| crystal | symmetry | system | method | shortest Nb–Nb distance [Å] | closest Nb···Al contact [Å] | closest Nb···Ni contact [Å] | shortest Al–Al distance [Å] | closest Al···Ni contact [Å] | shortest Ni–Ni distance [Å] |
|---|---|---|---|---|---|---|---|---|---|
| Ni-Al compound NiAl | Pm-3m, cubic | randomly placed Nb atoms on Al sites, starting from ferromagnetic order, with defects on 24% of aluminum positions, or 11.8 out of 100 sites in the crystal | PBEsol | 2.60 | 2.78 | 2.40 | 2.69 | 2.27 | 2.43 |